Crystal  Case  Theory  Remark  Intensity-weighted ⟨ν̃_harm⟩ [cm⁻¹]
Q³ α-cristobalite SiO2(101) surface (4.9 SiOH nm⁻²)  band of the antisymmetric C-H stretch of CH3 bonded to N (the lower in wavenumber of 2 such; 7 modes per cell) at the reacting site after the step Mg-O-H* + Hf(NMe2)4 → Mg-O-Hf(NMe2)3* + HNMe2 (earlier: MgCp2 binds at O-H and loses Cp as CpH, then H2O replaces the grafted group's Cp with OH, releasing CpH), 1.6 nm² cell  rev-vdW-DF2  such values missed their lab check in r2SCAN+rVV10; the product may have lower forms  2901